Calculated properties

Task: estimate the r2SCAN+rVV10 result for ZrTiS6 (Pm).
Answer: heat capacity per unit mass at constant volume and 298 K 0.527 J g⁻¹ K⁻¹

Q: What does r2SCAN+U give for Mg6ZnVO8 (P4/mmm)?
A: The heat capacity per unit mass at constant volume and 298 K is 0.776 J g⁻¹ K⁻¹.

Q: What does r2SCAN+rVV10 give for VSbSe3 (Pnma)?
A: The heat capacity per unit mass at constant volume and 298 K is 0.288 J g⁻¹ K⁻¹.

Task: estimate the r2SCAN result for CaMg2Ga2N4 (Cm).
Answer: heat capacity per unit mass at constant volume and 298 K 0.596 J g⁻¹ K⁻¹

Q: What does r2SCAN+rVV10 give for HoAgTe2 (P-421m)?
A: The heat capacity per unit mass at constant volume and 298 K is 0.185 J g⁻¹ K⁻¹.

Q: What does r2SCAN+rVV10 give for MgGa2Te2Se2 (P1)?
A: The heat capacity per unit mass at constant volume and 298 K is 0.286 J g⁻¹ K⁻¹.

Q: What does r2SCAN+rVV10 give for SrSb2F12 (P-1)?
A: The heat capacity per unit mass at constant volume and 298 K is 0.542 J g⁻¹ K⁻¹.

Q: What does r2SCAN+rVV10 give for C2H5Li2NO6S (Pna21)?
A: The heat capacity per unit mass at constant volume and 298 K is 1.09 J g⁻¹ K⁻¹.

Task: estimate the r2SCAN result for Y2GeO5 (P21/c).
Answer: heat capacity per unit mass at constant volume and 298 K 0.462 J g⁻¹ K⁻¹

Task: estimate the r2SCAN result for SrAg(SO4)2 (P-1).
Answer: heat capacity per unit mass at constant volume and 298 K 0.522 J g⁻¹ K⁻¹

Q: What does r2SCAN+rVV10 give for ScInS3 (P21/m)?
A: The heat capacity per unit mass at constant volume and 298 K is 0.441 J g⁻¹ K⁻¹.

Task: estimate the r2SCAN result for Ba2Sc2O5 (Pnma).
Answer: heat capacity per unit mass at constant volume and 298 K 0.421 J g⁻¹ K⁻¹

Task: estimate the r2SCAN+rVV10 result for ScSbS3 (P21/m).
Answer: heat capacity per unit mass at constant volume and 298 K 0.435 J g⁻¹ K⁻¹

Q: What does r2SCAN give for SrGeS2 (Pmc21)?
A: The heat capacity per unit mass at constant volume and 298 K is 0.416 J g⁻¹ K⁻¹.

Q: What does r2SCAN give for SiO2 (P21/c)?
A: The heat capacity per unit mass at constant volume and 298 K is 0.734 J g⁻¹ K⁻¹.

Task: estimate the r2SCAN+U result for Lu2Co(SO4)2(TeO3)2 (P-1).
Answer: heat capacity per unit mass at constant volume and 298 K 0.388 J g⁻¹ K⁻¹

Task: estimate the r2SCAN+rVV10 result for C13H14Cl2CoN2 (Imm2).
Answer: heat capacity per unit mass at constant volume and 298 K 0.912 J g⁻¹ K⁻¹

Q: What does r2SCAN give for AgSnO(PO4) (C2/c)?
A: The heat capacity per unit mass at constant volume and 298 K is 0.417 J g⁻¹ K⁻¹.

Task: estimate the r2SCAN result for Zn4OS3 (P-43m).
Answer: heat capacity per unit mass at constant volume and 298 K 0.472 J g⁻¹ K⁻¹

Q: What does r2SCAN+U give for ordered W0.5Mo0.5F3 (R-3)?
A: The heat capacity per unit mass at constant volume and 298 K is 0.424 J g⁻¹ K⁻¹.

Task: estimate the r2SCAN result for scheelite ThGeO4.
Answer: heat capacity per unit mass at constant volume and 298 K 0.308 J g⁻¹ K⁻¹

Task: estimate the r2SCAN+U+rVV10 result for Co2(TeO3)Cl2 (P21/m).
Answer: heat capacity per unit mass at constant volume and 298 K 0.459 J g⁻¹ K⁻¹

Q: What does r2SCAN+rVV10 give for MoO(P2O7) (C2/m)?
A: The heat capacity per unit mass at constant volume and 298 K is 0.610 J g⁻¹ K⁻¹.

Task: estimate the r2SCAN result for Ca3Al3N5 (P-1).
Answer: heat capacity per unit mass at constant volume and 298 K 0.726 J g⁻¹ K⁻¹

Q: What does r2SCAN give for BeSnAsP (Cc)?
A: The heat capacity per unit mass at constant volume and 298 K is 0.361 J g⁻¹ K⁻¹.

Task: estimate the r2SCAN+rVV10 result for GaGeAsS (P3m1).
Answer: heat capacity per unit mass at constant volume and 298 K 0.366 J g⁻¹ K⁻¹

Task: estimate the r2SCAN result for K2PdF6 (P-3m1).
Answer: heat capacity per unit mass at constant volume and 298 K 0.640 J g⁻¹ K⁻¹

Q: What does r2SCAN give for Lu2Si2O7 (P21/c)?
A: The heat capacity per unit mass at constant volume and 298 K is 0.361 J g⁻¹ K⁻¹.

Q: What does r2SCAN give for CaSnTeO6 (P312)?
A: The heat capacity per unit mass at constant volume and 298 K is 0.431 J g⁻¹ K⁻¹.

Task: estimate the r2SCAN+rVV10 result for K2TcI6 (P21/c).
Answer: heat capacity per unit mass at constant volume and 298 K 0.235 J g⁻¹ K⁻¹

Q: What does r2SCAN give for Ba4AgCuO6 (Cmcm)?
A: The heat capacity per unit mass at constant volume and 298 K is 0.321 J g⁻¹ K⁻¹.

Q: What does r2SCAN give for AgZnInF6 (P-31c)?
A: The heat capacity per unit mass at constant volume and 298 K is 0.489 J g⁻¹ K⁻¹.